Simulation summary

Formula & System & Method & Remark & Energy above the bulk rutile polymorph (P42/mnm) plus free HCl at 0 K [meV per cation] & Parent-crystal energy referenced to the bulk P42/mnm rutile phase [meV per cation] \\
\hline
a free-standing (001) film of 6 cation layers cut from anatase (I41/amd) TiO2 & 2×2 cell, with 3 HCl taken up on each face per 57 Å² cell & r²SCAN on r²SCAN+rVV10 geometries & not checked against measurements; these methods wrongly put other TiO2 phases below rutile & -23.9 & -42.5 \\